Calculated properties

## AlLa$_2$Pd$_6$ (P$\bar{3}$m1)
SevenNet-l3i5 (machine-learned potential) results
bulk modulus: 108 GPa

## Cu$_2$GeSe$_3$TeZn (P1)
DFT-r2SCAN results
remark: doubtful: the gap is so narrow that the bands may be inverted
mean electron effective mass: 0.05 m_e

## CuHf$_5$Sb$_3$ (P6$_3$/mcm)
r2SCAN+D3(BJ)-ATM results
density of states within about 0.4 eV of the Fermi level: 0.505 states/eV per atom

## Al$_3$GaGe$_2$La$_2$Pd$_2$ (C2)
DFT-PBEsol results
remark: doubtful: it relaxed to a cell whose proportions differ from the given one's by over 8%
volume: 19.3 Å³/atom

## Rh2MoO6 (P42/mnm), neutral O vacancy (site 2 of 2), 36-atom cell
DFT-PBEsol results
density of states within about 0.4 eV of the Fermi level: 0.348 states/eV per atom

## O$_7$Sb$_4$ (P$\bar{1}$)
DFT-r2SCAN results
onset of strong absorption (10 per μm): 3.512 eV
reflectance at 589 nm: 16.17 %
refractive index at 589 nm: 2.345
extinction coefficient at 589 nm: 0.000
refractive index at 193 nm: 2.176
extinction coefficient at 193 nm: 1.254

## Au$_2$BaO$_8$Sr$_4$ (I4/mmm)
SevenNet-l3i5+D3(BJ) (machine-learned potential) results
bulk modulus: 87 GPa

## Pd2Ag5 (C2/m), neutral Pd-on-Ag antisite (site 1 of 3), 28-atom cell
DFT-PBEsol results
density of states within about 0.4 eV of the Fermi level: 0.298 states/eV per atom

## Ti$_3$Al (trititanium aluminide) (P6$_3$/mmc), Ir$_\text{Ti}$ center, 1 out of 18
DFT (LDA) results
theoretical gap between filled and empty levels: 0.000 eV

## C$_2$Mn$_3$PtV$_2$ (Cm)
DFT-r2SCAN results
remark: doubtful
density: 8.991 g/cm³
mean distance to the nearest neighbour: 2.143 Å
lattice constant a: 12.47 Å
lattice constant b: 2.970 Å
lattice constant c: 5.359 Å
β of the conventional cell: 115.4 °

## Bi$_2$S$_2$Te (R$\bar{3}$m), 2D sheet, 3-layer
HSE06+D3 results
theoretical smallest direct gap: 1.891 eV

## La$_4$NiPd (P4/mcc)
DFT-HSE06 results
density of states within about 0.4 eV of the Fermi level: 0.917 states/eV per atom

## CdTe$_2$Zn (R3m), Cd$_\text{Te}^{×}$ center (next to 3 Cd and 1 Zn), -3% biaxial strain in the (0001) plane (cubic {111}), 28-atom supercell, referenced to the pure elements
DFT-PBEsol results
formation energy: 1.97 eV

## Chevrel-phase Mo$_6$Se$_8$Sr, Te$_\text{Se}$ center (3-fold site), 1 out of 16
r2SCAN+SOC results
density of states within about 0.4 eV of the Fermi level: 0.362 states/eV per atom

## Ag$_5$InSn$_2$ (I4/mmm), Cd$_\text{In}$ center, 1 out of 4
DFT-r2SCAN results
density of states within about 0.4 eV of the Fermi level: 0.296 states/eV per atom

## Al$_2$CaZn$_2$ (P4/nmm)
DFT-PBEsol results
volume: 18.9 Å³/atom